Calculated properties

| formula | system | method | remark | potential energy (relative to the slab at rest and the projectile far away) [eV] |
|---|---|---|---|---|
| Si(100)-(2×1), with one Cl on each dimer atom | one impact of a neutral 25 eV Ar atom, incident along the normal, aimed at a point 0.1 Å from the highest Si atom, on a line that passes 0.75 Å from Cl 1.9 Å above the top and 0.10 Å from Si at the top, slab at 0 K, at the moment of the greatest force on the projectile | DFT-r2SCAN | not checked against measurements; one trajectory, not a mean | 10.74 |
| bare Pt(111) | one impact of a neutral 14.3 eV Xe atom, incident at 45° from the normal, on a line that passes 1.59 Å from Pt at the top and 1.69 Å from Pt at the top, slab at 0 K, at the moment of the greatest force on the projectile | DFT-r2SCAN | not checked against measurements; one trajectory, not a mean | 4.50 |
| fluorinated (-111) facet of m-HfO2 carrying 18.3 F per nm² | one impact of a neutral 25 eV Ar atom, incident along the normal, aimed at a point 0.1 Å from the highest atom, which is F, on a line that passes 0.08 Å from F 1.8 Å above the top and 0.69 Å from Hf at the top, slab at 0 K, at the moment of the greatest force on the projectile | DFT-r2SCAN | not checked against measurements; one trajectory, not a mean | 12.07 |